Computed values

Compound  System  Method  Remark  Initial-state ΔBE(O 1s) vs. the O mean in the defect-free film [eV]  Defect-induced initial-state shift in the O 1s binding energy of the same atom [eV]
a-InGaZnO4 (cooling rate 270 K/ps)  O atom (bonded to 2 In and 2 Zn; 2.56 Å from the defect) at interstitial H (charge +1; as a hydroxyl; nearest metals In at 2.6 Å, In at 2.7 Å, In at 2.8 Å, Ga at 2.8 Å and Zn at 2.9 Å)  r2SCAN  not checked against measurements; a learned potential made the glass; includes a lasting rearrangement of the glass; without the cell's charged background, about 0.2 eV higher per unit of positive charge; with the core hole its sign may differ  -0.23  -0.02